Calculated properties

Within HSE06 on r2SCAN geometries, interstitial He at the core of the basal 90° Shockley partial dislocation with Si core atoms in hexagonal silicon carbide (P63mc, No. 186) (4H polytype, Burgers vector 1/3⟨1-100⟩, line along ⟨11-20⟩, glide plane (0001), core structure: glide set, with the single-period reconstruction, one defect per 12.3 Å of line) (remark: the same calculation in r2SCAN missed its lab check in Si; the clean core has a lower form, which was corrected for) is found to have a binding energy to the dislocation (positive if they attract, Fermi level 0.76 eV above the valence band) of 0.59 eV and a binding energy to the dislocation (positive if they attract, Fermi level 2.61 eV above the valence band) of 0.59 eV.
An ordered monolayer of the amine C6H7N (R-NH2 → RNH2*, R = phenyl) on adsorbate-free Au(111) surface (3.92 molecules per nm², 2 per cell) was studied in rev-vdW-DF2 (remark: this kind of calculation missed its lab check; such tilts were far too large; without the herringbone reconstruction; not every molecule is bonded to the surface), where its mean tilt of the tails from the surface normal equals 53.5 degrees.
A vacancy of Ge next to interstitial H in diamond-cubic Ge (Fd-3m) (at the measured lattice, charge -2, spin 1/2, about Cs symmetry, nucleus: H with 1 Ge at 1.55 Å, part of the defect, 2.64 Å from the atom with the most spin) was studied in PBEsol on HSE06 geometries (remark: probably depends on the cell's size; sensitive to the k-mesh), where its isotropic ¹H hyperfine coupling a equals -0.77 MHz, its axial ¹H hyperfine coupling b (A∥ = a + 2b) equals -1.03 MHz and its net spin on the atom (in its Voronoi cell) equals 0.018 electrons.
Within r2SCAN, a substitutional nitrogen impurity at the oxygen site paired with a substitutional calcium impurity at the aluminum site (N_O–Ca_Al) in alpha-alumina (in its lowest form at each charge) (remark: not checked against measurements) is found to have a lowest principal value of the elastic dipole (positive if it expands the crystal) (charge 0) of 17.2 eV, a middle principal value of the elastic dipole (positive if it expands the crystal) (charge 0) of 21.9 eV and a highest principal value of the elastic dipole (positive if it expands the crystal) (charge 0) of 30.6 eV.
Within harmonic transition-state theory on RPBE//rev-vdW-DF2, the reaction Ni(EtCp)* → Ni(cyclo[C(CHCH3)CHCHCHCH])* + H* on Ni/Si-terminated NiSi(010) (axes b < a < c) (remark: the barrier may be too low, as DFT didn't follow the whole path) is found to have a log10 of the forward rate constant in s⁻¹ (200 °C) of 5.2, a log10 of the forward rate constant in s⁻¹ (300 °C) of 6.6 and a log10 of the forward rate constant in s⁻¹ (400 °C) of 7.6.
P21/c-phase Hf0.5Zr0.5O2 with 6.25% of cation sites La, 6.25% of cation sites Gd and 3.12% of O sites vacant to compensate charge (stress-free, one quasi-random Hf14Zr14La2Gd2O62 cell) was studied in r2SCAN+rVV10 (remark: not checked against measurements), where its Hill bulk modulus equals 165 GPa and its Hill shear modulus equals 86 GPa.
Within DD-PBE0 on HSE06 geometries, a substitutional osmium impurity at the gallium site (Os_Ga) in ZB gallium arsenide (charge 0, spin 1/2, about C3v symmetry, nucleus: As with 4 Ga at 2.45 Å, 6.12 Å from the atom with the most spin, mean of 3 alike) (remark: sensitive to the k-mesh) is found to have a net spin on the atom (in its Voronoi cell) of 0.010 electrons.
Tellurium on a lattice site paired with indium on a lattice site (Te_Si–In_Si) in diamond cubic silicon (net spin 0 μB at charge +1 and 1 μB at charge 0) was studied in HISS (remark: depends on the cell's size; such values missed their lab check), where its relaxation energy (charge +1, from the geometry of charge 0) equals 0.04 eV, its Huang Rhys factor (charge +1, from the geometry of charge 0) equals 2.3, its effective phonon energy (charge +1, along the +1/0 configuration coordinate) equals 16 meV, its relaxation energy (charge 0, from the geometry of charge +1) equals 0.03 eV, its Huang Rhys factor (charge 0, from the geometry of charge +1) equals 2.0 and its effective phonon energy (charge 0, along the +1/0 configuration coordinate) equals 13 meV.